compound  case  theory  remark  result
OH-terminated monoclinic HfO2(-111) (2.3 terminal and 2.3 bridging OH nm⁻²)  reaction O-H* + MoCl5 → O-MoCl4* + HCl at a full inhibitor layer of (dimethylamino)trimethylsilane (bound by SiMe3(NMe2) + H* → SiC3H9* + C2H7N; 3.1 per nm²), less one molecule per cell,, supercell area 1.31 nm², p_gas = 10 Pa  transition-state theory on rev-vdW-DF2//r2SCAN+rVV10  not checked against measurements; from a constrained structure, not a true saddle; the reference layer relaxed to a lower form; with estimated vibrations  Arrhenius activation energy for reaction from the adsorbed state (400 °C) 0.49 eV; lg(k/s⁻¹) for the reaction starting from the adsorbed state, 400 °C 11.3; lg of the reactive collision probability at the surface at 400 °C -2.0
pristine W(110)  WF6 adsorbed on a full inhibitor layer of butanethiol (bound by BuSH → C4H9S* + ½ H2; 6.1 per nm²), 1.48 nm² of surface per supercell  r2SCAN+rVV10  not checked against measurements; the adsorbed precursor is ionized, so this holds only at about one per cell  molecular E_ads, negative for exothermic adsorption -0.91 eV
amorphous SiO2 with 4.1 OH per nm²  reaction O-H* + Ru(EtCp)2 → O-Ru(EtCp)* + EtCpH (Ru(EtCp)2 = bis(ethylcyclopentadienyl)ruthenium) at a full inhibitor layer of 1,3-dimethylimidazol-2-ylidene (bound by IMe + H* → C5H9N2*; 0.7 per nm²), 1.45 nm² cell, gas at 10 Pa  transition-state theory on ωB97M-V//r2SCAN+rVV10  not checked against measurements; one patch of a glass that a learned potential made; the product can fall back, so it assumes a further step that takes 1 s; the slab has a lower form; with estimated vibrations  log10(net TOF / s⁻¹) at 150 °C, without competing reactions -19.9; log10(net TOF / s⁻¹) at 250 °C, without competing reactions -16.5; log10(net TOF / s⁻¹) at 350 °C, without competing reactions -14.3
bare TaN(100) (cubic, distorted)  reaction Ta(NMe2)5 → Ta(NMe2)4* + NMe2* (Ta(NMe2)5 = pentakis(dimethylamido)tantalum) at a full inhibitor layer of acetic acid (bound by AcOH → C2H3O2* + ½ H2; 5.2 per nm²), less one molecule per cell,, supercell area 1.54 nm², p_gas = 10 Pa  transition-state theory on rev-vdW-DF2//r2SCAN+rVV10  not checked against measurements; a product has no bond to the surface, and might desorb; from a constrained structure, not a true saddle; its electronic state is in doubt; the ideal slab's distortion is peculiar to this cell; the product can fall back, so it assumes a further step that takes 1 s; with estimated vibrations  log10(net TOF / s⁻¹) at 150 °C, without competing reactions -17.8; log10(net TOF / s⁻¹) at 250 °C, without competing reactions -15.5; log10(net TOF / s⁻¹) at 350 °C, without competing reactions -14.4